Within LC-ωPBE-D3(BJ)/SMD//B3LYP-D4, Ge–Ge bond oxidation in Ge(GeH3)2(OH)-GeH3 (a germanium cluster model) by H2SO5 in aqueous solution (+3 explicit H2O, [preassociated etchant] = 1 M, one-step oxidation) (remark: this method missed its lab check; the change with temperature is unreliable; B3LYP-D4 and ωB97M-V disagree, so the saddle may be misplaced; ωB97M-V's barriers for Ge and SiGe are far above those from measured etch rates) is found to have a log₁₀(k_TST/s⁻¹) per bond (80 °C, [preassociated etchant] = 1 M) of -7.7 and a log₁₀(k_TST/s⁻¹) per bond (130 °C, [preassociated etchant] = 1 M) of -6.3.
Within HISS, an O vacancy near the interface of HfO2/SiO2 on Si(001) (model 2) (1.1 Å into amorphous HfO2 from interface 3 (the second SiO2/HfO2 interface), site bonded to 2 Hf + 1 Si) (remark: one site in one model; includes a wider rearrangement of the stack; not converged with the cell's size; a lower structure may be missing; the same calculation in HSE06 missed its lab check) is found to have a thermodynamic transition level ε(+2/0) relative to the Si valence band maximum of 0.85 eV.
An O atom (bonded to 1 In and 2 Ga; to 2 In and 2 Ga without the defect; 3.30 Å from the defect) at an O vacancy (charge 0; the missing O was bonded to 1 In and 2 Ga; nearest metals Ga at 1.4 Å, Ga at 1.5 Å, In at 3.3 Å, In at 3.4 Å and Ga at 3.5 Å) in amorphous multicomponent oxide with In, Ga and Zn cations in a mole ratio of 1:2:1 was studied in DFT-r2SCAN (remark: not checked against measurements; a learned potential made the glass; includes a lasting rearrangement of the glass; with the core hole its sign may differ), where its initial-state O 1s core-level binding energy shift relative to the O average in the defect-free film equals 0.61 eV and its defect-induced initial-state shift in the O 1s binding energy of the same atom equals -0.06 eV.
Within RPBE//r2SCAN+rVV10, the reaction N-H* + B(OiPr)3 → N-B(OiPr)2* + iPrOH (first ligand exchange) on β-Si3N4(0001) with 6.0 NH2 and 6.0 NH per nm² (1.50 nm² cell) (remark: not checked against measurements) is found to have an initial-state adsorption energy ΔE_ads (negative if energetically favourable) of 0.48 eV, an energy of the separated products relative to the separated reactants of 0.62 eV, an E(adsorbed products before desorption) − E(separated reactants) of 0.97 eV and a desorption energy of the gaseous byproduct of -0.35 eV.
Si on Hf's site next to Sn on Hf's site in monoclinic HfO2 (P21/c) (in its lowest form at each charge) was studied in DFT-HSE06 (remark: not checked against measurements), where its (+/0) CTL above the VBM equals 0.79 eV, its pressure coefficient of the (+1/0) transition level relative to the valence band maximum equals -11 meV/GPa and its d(EC − ET)/dp, +1/0 level equals 11 meV/GPa.
Cr on Si's site in 3C-SiC (F-43m) (3C polytype, charge 0, spin 1, about Td symmetry, nucleus: Si with 4 C at 1.89 Å, 4.36 Å from the atom with the most spin, mean of 6 alike) was studied in DD-PBE0 on HSE06 geometries, where its spin density integrated over the atom's Voronoi cell equals 0.000 electrons.
Within r2SCAN+rVV10, SiH(NMe2)3 adsorbed on fluorinated rutile TiO2(110), with 5.2 terminal F and 5.2 bridging F per nm² (0.87 intact molecules per nm²) (remark: the gap nearly closes, so it's sensitive to the cell and method; the surface is metastable, as it has a lower form; at best metastable, as a reacted form is lower in r2SCAN+rVV10) is found to have a net QTAIM charge of the adsorbate of 0.67 e, a vacuum energy level shift on adsorption of -2.23 eV and an absolute value of the Hirshfeld magnetic moment on the adsorbate of 0.63 μ_B.
Within PBEsol on r2SCAN geometries, one impact of a neutral 25 eV F atom on free h-BN monolayer in vacuum (incident along the normal, on a line that passes 0.71 Å from B at the top and 0.73 Å from N at the top, slab at 0 K, at the moment of the greatest force on the projectile) (remark: not checked against measurements; one trajectory, not a mean) is found to have a potential energy with respect to the substrate at rest and the projectile at infinite separation of 10.99 eV.
Within HSE06 on r2SCAN geometries, an H atom (neighbours Ga at 1.60 Å (which has 3 O), Ga at 1.74 Å (4 O); nearest O at 2.27 and 2.65 Å) at an O vacancy holding two H (charge +2; as one H on metal and a hydroxyl; the missing O was bonded to 3 Ga; nearest metals Ga at 1.8 Å, Ga at 1.9 Å, Ga at 2.3 Å, Ga at 3.0 Å and Ga at 3.7 Å) in glassy Ga2O3 (remark: such values missed their lab check, which had only other elements; a learned potential made the glass) is found to have a ²H quadrupole coupling C_Q (eQV_zz/h) of 0.100 MHz and an EFG asymmetry parameter η of 0.23.
Within r2SCAN-D4/SMD//B3LYP-D4, the Ti-N bond-breaking reaction in wet etching of an oxidized titanium nitride surface (modeled as the cluster Ti(OH)3-NHTi(OH)3) by aqueous HF (3 extra explicit H2O, [etchant] = 1 M, incoming ligand coordinates to the metal first) (remark: this method missed its lab check; includes the metal's uptake of water; the metal may hold too few waters; forms with a further bridge, which can be much lower, were left out) is found to have a free energy at 25 °C of the intermediate with the bond unbroken and a new non-aqua ligand on the metal centre, relative to the isolated reactants of -69.1 kJ mol⁻¹.
Within RPBE on r2SCAN+rVV10 geometries, a Pca2_1 Hf0.5Zr0.5O2(111) ferroelectric capacitor with Ir(111) electrodes under short-circuit boundary conditions (6 cation planes thick, ordered alloy, fcc Ir strained to fit the film, abrupt single-domain model, polarization counted from cubic fluorite, with 1/2 O added for each outermost cation at its top interface, polarized away from the top interface) (remark: not checked against measurements) is found to have a shift in the top-electrode electron injection barrier, referenced to the stoichiometric interface of 0.69 eV.
inward diffusion of B at the Si-terminated C49-TiSi2(021) surface (axes a < c < b, 1.2 B atoms/nm², from its most stable site up to 2.37 Å deep to that 2.37 to 4.73 Å deep) was studied in rev-vdW-DF2 (remark: not checked against measurements; the real surface would probably be partly covered by its own adatoms; metastable, as a structure with a displaced host atom lies lower; the saddle leads to a state with a displaced host atom; not the effective barrier, as the route passes a lower minimum that would trap the atom), where its ETS − EIS without zero-point energy equals 1.08 eV.
Within harmonic transition-state theory on optB88-vdW//rev-vdW-DF2, the reaction (CH3)2NNH2* → CH3N(CH2)NH2* + H* on Rh(111) precovered with 9.9 CO per nm² (1.01 nm² cell) (remark: the same calculation in rev-vdW-DF2 missed its lab check on clean surfaces' barriers; the layer rearranges into a higher form than its reference, and a lower one may exist; may be too fast, as any rise to the separated fragments isn't counted) is found to have a log10 of the rate constant of the forward reaction in s⁻¹ at 200 °C of 7.2, a log10 of the rate constant of the forward reaction in s⁻¹ at 300 °C of 8.5 and a log10 of the rate constant of the forward reaction in s⁻¹ at 400 °C of 9.3.
P occupying a lattice site of Si with additional H near the interface between a film of Si4O5N2 and its Si(001) substrate (1.0 angstroms inside the silicon from interface 1) was studied in DFT-HSE06 (remark: one site in one model), where its spin-only total magnetic moment of the supercell, charge state +2 equals 0.00 μ_B.
1L Al2SeTe2 (α-In2Se3 prototype, bottom→top Te-Al-Se-Al-Te) (relaxed starting from the polar arrangement, bottom metal 4-fold, top metal 6-fold coordinated) was studied in DFT-PBEsol (remark: not checked against measurements), where its Ev vs. top-surface vacuum level equals -5.570 eV and its CBM vs. vacuum (top surface) equals -4.537 eV.
Within HSE06//r2SCAN+rVV10, initially clean GaN(10-10) after adsorption of 8.1 Cl atoms per nm² (0.99 nm² surface cell) (remark: a rebuilt layer, which a real surface needn't reach) is found to have a valence band edge of the top half of the slab, referenced to the vacuum level of -7.79 eV and a lowest empty level of the top half of the slab, measured from vacuum of -4.26 eV.